Calculated properties

Formula, Case, Method, Remark, Result
amorphous In-Ga-Zn oxide (In:Ga:Zn = 1:3:6), "O atom (bonded to 4 Zn; to 3 Zn without the defect; 3.35 Å from the defect) at interstitial H (charge -1; as a hydroxyl; nearest metals Zn at 2.5 Å, Ga at 2.5 Å, In at 2.6 Å, Zn at 2.6 Å and Zn at 2.9 Å)", r²SCAN, "such values missed their lab check; a learned potential made the glass; metals trap two of the electrons, and in HSE06 such forms are almost never as stable as charge +1; includes a lasting rearrangement of the glass", ¹⁷O quadrupole coupling constant (C_Q) -1.84 MHz; asymmetry parameter η of the electric field gradient tensor 0.48
a-In–Ga–Zn–O with cation ratio In:Ga:Zn = 4:2:3, "O atom (bonded to 2 In and 2 Zn; 3.57 Å from the defect) at an O vacancy holding one H (charge -1; as H on metal; the missing O was bonded to 1 In, 1 Ga and 2 Zn; nearest metals In at 1.4 Å, In at 2.1 Å, In at 2.1 Å, Zn at 3.0 Å and Ga at 3.4 Å)", LAK on r2SCAN geometries, "such values missed their lab check; a learned potential made the glass; metals trap two of the electrons, and in HSE06 such forms are almost never as stable as charge +1", ¹⁷O quadrupole coupling constant (C_Q) -3.01 MHz
amorphous In-Zn oxide (In:Zn = 1:1), "O atom (bonded to 1 In and 3 Zn; 3.34 Å from the defect) at interstitial H (charge -1; as H on metal; nearest metals Zn at 1.7 Å, Zn at 1.8 Å, In at 2.2 Å, Zn at 3.3 Å and Zn at 3.3 Å)", r²SCAN, such values missed their lab check; a learned potential made the glass; usually not the lowest form at this charge; includes a lasting rearrangement of the glass, ¹⁷O quadrupole coupling constant (C_Q) -2.21 MHz; asymmetry parameter η of the electric field gradient tensor 0.74
low-density non-crystalline InGaZnO4 (mass density 5.53 g/cm³), "O atom (bonded to 2 In, 1 Ga and 1 Zn; 3.94 Å from the defect) at an O vacancy holding one H (charge -1; as H on metal; the missing O was bonded to 2 In and 1 Zn; nearest metals In at 2.0 Å, In at 2.1 Å, Zn at 2.7 Å, Zn at 3.5 Å and In at 3.6 Å)", r²SCAN, "such values missed their lab check; a learned potential made the glass; it may ionize in a larger cell; metals trap two of the electrons, and in HSE06 such forms are almost never as stable as charge +1; the sign means little, as η is near 1", ¹⁷O quadrupole coupling constant (C_Q) 2.69 MHz; asymmetry parameter η of the electric field gradient tensor 0.91
a-In–Ga–Zn–O with cation ratio In:Ga:Zn = 2:2:1, "O atom (bonded to 1 In, 2 Ga and 1 Zn at 1.88 to 2.32 Å), defect-free, quenched sample 5", HSE06 on r2SCAN geometries, such values missed their lab check; a learned potential made the glass, ¹⁷O quadrupole coupling constant (C_Q) 2.78 MHz
amorphous In-Ga oxide (In:Ga = 1:5), "O atom (bonded to 1 In and 2 Ga; 2.56 Å from the defect) at an O vacancy (charge +2; the missing O was bonded to 4 Ga; nearest metals Ga at 2.2 Å, Ga at 2.2 Å, Ga at 2.5 Å, Ga at 2.7 Å and Ga at 3.5 Å)", HSE06 on r2SCAN geometries, such values missed their lab check; a learned potential made the glass, ¹⁷O quadrupole coupling constant (C_Q) -4.43 MHz
amorphous In-Ga-Zn oxide (In:Ga:Zn = 3:1:2), "O atom (neighbours In at 2.08 Å (which has 4 O), In at 2.17 Å (5 O), In at 2.33 Å (6 O), In at 2.35 Å (5 O); 2.71 Å from the defect) at an O vacancy holding one H (charge +1; as H on metal; the missing O was bonded to 3 In and 1 Ga; nearest metals In at 2.0 Å, In at 2.2 Å, In at 2.3 Å, Ga at 2.8 Å and Zn at 3.2 Å)", r²SCAN, such values missed their lab check; a learned potential made the glass, ¹⁷O quadrupole coupling constant (C_Q) 4.99 MHz; asymmetry parameter η of the electric field gradient tensor 0.29
a-In–Ga–Zn–O with cation ratio In:Ga:Zn = 2:1:3, "O atom (bonded to 2 In, 1 Ga and 1 Zn at 1.86 to 2.35 Å), defect-free, quenched sample 1", r2SCAN with semicore states, such values missed their lab check; a learned potential made the glass, ¹⁷O quadrupole coupling constant (C_Q) -3.33 MHz
"indium zinc oxide (amorphous, 1 In per 3 Zn)", "O atom (bonded to 2 In and 2 Zn; 3.88 Å from the defect) at an O vacancy (charge +2; the missing O was bonded to 2 In and 2 Zn; nearest metals In at 2.2 Å, Zn at 2.5 Å, Zn at 2.5 Å, In at 2.7 Å and In at 3.2 Å)", HSE06 on r2SCAN geometries, such values missed their lab check; a learned potential made the glass, ¹⁷O quadrupole coupling constant (C_Q) -0.96 MHz
amorphous In-Ga-Zn oxide (In:Ga:Zn = 3:2:1), "O atom (bonded to 3 In and 1 Zn; 2.99 Å from the defect) at an O vacancy (charge 0; the missing O was bonded to 2 In and 1 Ga; nearest metals In at 1.7 Å, In at 1.8 Å, Ga at 2.4 Å, In at 3.0 Å and Ga at 3.4 Å)", HSE06 on r2SCAN geometries, such values missed their lab check; a learned potential made the glass, ¹⁷O quadrupole coupling constant (C_Q) 2.55 MHz
non-crystalline Ga2O3, "O atom (bonded to 3 Ga; 3.77 Å from the defect) at interstitial H (charge -1; as H on metal; nearest metals Ga at 1.6 Å, Ga at 2.3 Å, Ga at 2.6 Å, Ga at 2.7 Å and Ga at 3.1 Å)", r²SCAN, such values missed their lab check; a learned potential made the glass; usually not the lowest form at this charge; includes a lasting rearrangement of the glass, ¹⁷O quadrupole coupling constant (C_Q) 5.58 MHz; asymmetry parameter η of the electric field gradient tensor 0.23
a-In–Ga–Zn–O with cation ratio In:Ga:Zn = 1:2:1, "O atom (bonded to 1 Ga and 2 Zn; 3.64 Å from the defect) at an O vacancy (charge 0; the missing O was bonded to 1 In, 2 Ga and 1 Zn; nearest metals In at 1.4 Å, Ga at 1.8 Å, Zn at 2.5 Å, Ga at 2.5 Å and Ga at 3.5 Å)", LAK on r2SCAN geometries, such values missed their lab check; a learned potential made the glass, ¹⁷O quadrupole coupling constant (C_Q) 5.15 MHz